Calculations on orthorhombic CaMg3O4 (calcium magnesium oxide) (Cmmm) with r2SCAN meta-GGA yield a density of 3.51 g/cm³, an energy above competing phases of 97 meV/atom and a cohesive energy of 5.26 eV/atom.
Calculations on monoclinic SrCaLaBiO6 (Pc) with r2SCAN+rVV10 yield a density of 6.25 g/cm³ and a cohesive energy of 5.45 eV/atom.
With r2SCAN meta-GGA, we obtain for CeNbO4 (I41/a) a density of 5.96 g/cm³, an energy above competing phases of -72 meV/atom and a cohesive energy of 7.01 eV/atom.
Calculations on Pd7Se2 (P21/c) with r2SCAN meta-GGA yield a density of 10.53 g/cm³, an energy above competing phases of 17 meV/atom, a cohesive energy of 3.92 eV/atom and a states at Fermi level of 0.48 per eV per atom.
With r2SCAN meta-GGA, we obtain for Heusler Co2TiGa a density of 7.94 g/cm³, an energy above competing phases of -77 meV/atom, a cohesive energy of 4.75 eV/atom and a states at Fermi level of 0.26 per eV per atom.
With r2SCAN meta-GGA, we obtain for SrNdMgTaO6 (Pc) a density of 7.07 g/cm³ and an energy above competing phases of -4 meV/atom.
With r2SCAN meta-GGA, we obtain for LiCoGe (P4/nmm) a density of 5.25 g/cm³, a cohesive energy of 3.62 eV/atom and a states at Fermi level of 0.277 per eV per atom.
With r2SCAN+rVV10, we obtain for pyrite-type zinc diselenide a density of 5.99 g/cm³, an energy above competing phases of 109 meV/atom and a cohesive energy of 2.79 eV/atom.
With r2SCAN meta-GGA, we obtain for orthorhombic Ca2ZrO3 (calcium zirconium oxide) (Immm) a density of 4.73 g/cm³, an energy above competing phases of 222 meV/atom, a cohesive energy of 5.96 eV/atom and a states at Fermi level of 0.29 per eV per atom.
Calculations on Cd4BeTe5 (I-4) with vdW-DF3-opt2 yield a density of 5.71 g/cm³ and an energy above competing phases of 11 meV/atom.
Calculations on hexagonal YAgSi (yttrium silver silicide) (P-62m) with r2SCAN meta-GGA yield a density of 6.23 g/cm³, an energy above competing phases of -41 meV/atom, a cohesive energy of 4.53 eV/atom and a states at Fermi level of 0.13 per eV per atom.
With r2SCAN+rVV10, we obtain for K5ScO4 (Pmmn) a density of 2.48 g/cm³, an energy above competing phases of 18 meV/atom and a cohesive energy of 3.99 eV/atom.
With r2SCAN meta-GGA, we obtain for hexagonal Sc5Si3 (scandium silicide) (P6_3/mcm) a density of 3.27 g/cm³, an energy above competing phases of -89 meV/atom, a cohesive energy of 5.07 eV/atom and a states at Fermi level of 0.60 per eV per atom. As measured, it has a density of 3.3 g/cm³ (Mn5Si3 type).
Calculations on tetragonal Sc4AsSe4 (I4/m) with r2SCAN meta-GGA yield a density of 4.69 g/cm³, an energy above competing phases of 78 meV/atom, a cohesive energy of 5.04 eV/atom and a states at Fermi level of 0.30 per eV per atom.
Calculations on triclinic Ba8Sr7Bi8In8TiO48 (P1) with B3LYP yield a density of 6.92 g/cm³ and an energy above competing phases of 58 meV/atom.
Calculations on Mg2CdO3 (P-3m1) with r2SCAN meta-GGA yield a density of 5.49 g/cm³, an energy above competing phases of 53 meV/atom and a cohesive energy of 4.52 eV/atom.
With r2SCAN meta-GGA, we obtain for rhombohedral LiCa3SbO6 (R-3c) a density of 4.16 g/cm³, an energy above competing phases of -18 meV/atom and a cohesive energy of 5.15 eV/atom.
With r2SCAN meta-GGA, we obtain for tetragonal YNi4As2 (yttrium nickel arsenide) (P4_2/mnm) a density of 8.10 g/cm³, an energy above competing phases of 9 meV/atom, a cohesive energy of 4.71 eV/atom and a states at Fermi level of 0.73 per eV per atom.
With r2SCAN+rVV10, we obtain for dolomite-type SrSn(BO3)2 a density of 4.56 g/cm³, an energy above competing phases of -5 meV/atom and a cohesive energy of 6.19 eV/atom.
With r2SCAN+rVV10, we obtain for BiSnO2Br (Cmcm) a density of 7.61 g/cm³, an energy above competing phases of 69 meV/atom and a cohesive energy of 3.96 eV/atom.
With r2SCAN meta-GGA, we obtain for cubic V4Ni2N (vanadium nickel nitride) (Fd-3m) a density of 7.10 g/cm³, an energy above competing phases of -33 meV/atom, a cohesive energy of 5.30 eV/atom and a states at Fermi level of 0.63 per eV per atom.
Calculations on tetragonal Na2CdSnS4 (sodium cadmium tin sulfide) (I-4) with r2SCAN+rVV10 yield a density of 3.25 g/cm³, an energy above competing phases of 49 meV/atom and a cohesive energy of 3.36 eV/atom.
Calculations on trigonal Ba3Si6O12N2 (P-3) with r2SCAN meta-GGA yield a density of 4.18 g/cm³, an energy above competing phases of -14 meV/atom and a cohesive energy of 6.31 eV/atom.
Calculations on CdI2-type nickel ditelluride with r2SCAN+rVV10 yield a density of 7.65 g/cm³, an energy above competing phases of -22 meV/atom, a cohesive energy of 3.52 eV/atom and a states at Fermi level of 0.52 per eV per atom. Experiment gives NiTe2 (P-3m1) a density of 7.73 g/cm³ (CdI2 type).